Task: estimate the r²SCAN+rVV10 result for an N atom (bonded to H and 2 C, and to Ru of the surface) of intact adsorbed HNEtMe on adsorbate-free Ru(0001) (coverage 0.99 per nm²).
Answer: bond length N-H 1.02 Å, shortest bond length N-C 1.47 Å, longest bond length N-C 1.49 Å, bond length N-Ru (to the surface) 2.24 Å and height above the adsorbate-free surface's top heavy atom 2.3 Å